{"formula": "rhombohedral CaCl2", "sg": "R-3m", "xc": "r2SCAN+D3(BJ)-ATM", "lowest zone-centre optic mode frequency (negative when imaginary) [cm⁻¹]": 169.3, "direction-averaged optical dielectric constant": 2.674, "polarization-averaged long-wavelength refractive index": 1.635, "refractive index difference ne − no": -0.067, "experiment": "CaCl2 (hydrophilite, Pnnm): refractive index = 1.605 (at 589 nm)"}
{"formula": "L12 Pt3Ag", "case": "(110) biaxial strain, ε = +1%", "xc": "EAM (force field)", "lowest zone-centre optic mode frequency (negative when imaginary) [cm⁻¹]": 96.29}
{"formula": "monoclinic Ti4GeCSn2", "sg": "Pm", "xc": "PET-OMat-S (machine-learned potential)", "lowest zone-centre optic mode frequency (negative when imaginary) [cm⁻¹]": 26.14}
{"formula": "tetragonal TiSiO4", "sg": "I-4", "xc": "MACE-MPA-0 (machine-learned potential)", "lowest zone-centre optic mode frequency (negative when imaginary) [cm⁻¹]": 76.98}
{"formula": "Al4Se3S", "sg": "P3m1", "case": "+1.5% biaxial strain in the (0001) plane", "xc": "PBE+D3(BJ)", "lowest zone-centre optic mode frequency (negative when imaginary) [cm⁻¹]": 24.46, "direction-averaged optical dielectric constant": 6.533}
{"formula": "rhombohedral Hg2Ge2N3Cl3", "sg": "R3", "xc": "PET-OMAD-S (machine-learned potential)", "lowest zone-centre optic mode frequency (negative when imaginary) [cm⁻¹]": 24.62}
{"formula": "In2AlAs2Sb", "sg": "P3m1", "xc": "r2SCAN meta-GGA", "lowest zone-centre optic mode frequency (negative when imaginary) [cm⁻¹]": 37.22}
{"formula": "tetragonal PbNdV2O5", "sg": "P4/mmm", "xc": "PET-OMat-S (machine-learned potential)", "lowest zone-centre optic mode frequency (negative when imaginary) [cm⁻¹]": -146.2}
{"formula": "ScAlN2", "sg": "P3m1", "xc": "DFT (PBE)", "lowest zone-centre optic mode frequency (negative when imaginary) [cm⁻¹]": 201.7}
{"formula": "InAlNSb", "sg": "P3m1", "xc": "MACE-MPA-0 (machine-learned potential)", "lowest zone-centre optic mode frequency (negative when imaginary) [cm⁻¹]": 69.13}
{"formula": "CuPt-type InGaP2", "case": "(0001) biaxial strain, ε = -2%", "xc": "DFT-LDA", "lowest zone-centre optic mode frequency (negative when imaginary) [cm⁻¹]": 60.99}
{"formula": "tetragonal AuCuIn4", "sg": "I422", "xc": "PET-OMat-S (machine-learned potential)", "lowest zone-centre optic mode frequency (negative when imaginary) [cm⁻¹]": 32.56}
{"formula": "orthorhombic W2Mo", "sg": "Fmmm", "xc": "r2SCAN meta-GGA", "lowest zone-centre optic mode frequency (negative when imaginary) [cm⁻¹]": 121.8}
{"formula": "scheelite HfGeO4", "xc": "SevenNet-0 (machine-learned potential)", "lowest zone-centre optic mode frequency (negative when imaginary) [cm⁻¹]": 121.6}
{"formula": "D03 Ni3Sn", "xc": "DFT (PBEsol)", "lowest zone-centre optic mode frequency (negative when imaginary) [cm⁻¹]": 165.5}
{"formula": "GaTe", "case": "two-dimensional crystal, strained +1.2% along both in-plane axes", "xc": "DFT (PBEsol)", "lowest zone-centre optic mode frequency (negative when imaginary) [cm⁻¹]": 41.26}